Simulation summary

DFT (r2SCAN) gives the (001) surface of BaNi2Ge2 (space group I4/mmm) (no spin) an electron work function of 1.30 eV.

r2SCAN+rVV10 gives the (10-3) face of monoclinic intermetallic In4Bi3 (space group P21/m) an electron work function of 4.22 eV.